First-principles data

V_O + H near the interface of a-SiO2 on a-InGaZnO4 (model 2), at a depth of 3.2 Å in amorphous InGaZnO4 from interface 1 by r²SCAN (remark: one site in one model; one charge is only metastable; the passivant doesn't stay bonded at the defect; includes a wider rearrangement of the stack; an unsure charge correction; the same calculation in HSE06 missed its lab check) -> +3/+2 CTL referenced to the VBM of amorphous InGaZnO4 3.02 eV
missing O atom with S added, near the boundary of amorphous Al2O3 on amorphous InGaZnO4, at a depth of 0.4 Å in amorphous Al2O3 from interface 2 by TASK (remark: one site in one model; one charge is only metastable; the glass itself may hold the carrier; a nearby site is lower; a lower state of another sort isn't counted; includes a wider rearrangement of the stack; the same calculation in HSE06 missed its lab check) -> +2/+1 CTL referenced to the VBM of amorphous InGaZnO4 2.96 eV